Simulation summary

- the gas-phase oxidative addition Ir(CH2CHCH2)(CO)2 + H2O → IrH(CH2CHCH2)(OH)(CO)2: CCSD(T)//ωB97X-D3(BJ) (remark: the same calculation in ωB97M-V missed its lab check on activation energies; its basis overbinds saddles with such heavy atoms, so the barrier is probably too low) activation enthalpy at 298 K (from separated reactants, singlet path) 141.3 kJ/mol
- N2H4 adsorbed on fluorinated rutile SnO2(110), with 4.7 terminal F and 4.7 bridging F per nm², coverage 0.78 per nm², intact: HSE06-D3//r2SCAN+rVV10 (remark: not checked against measurements; depends on the slab's thickness) adsorption energy (negative if bound) -1.41 eV